First-principles data

rigid-ion Morse (force field) run on ordered Ba₃Si₀.₅Ge₀.₅O₅ (I-42m) (remark: doubtful: the cell and its end members may not have kept one structure) finished: alloy formation enthalpy from the I4/mcm parent compounds Ba₃GeO₅ and Ba₃SiO₅ = 2.150 meV atom⁻¹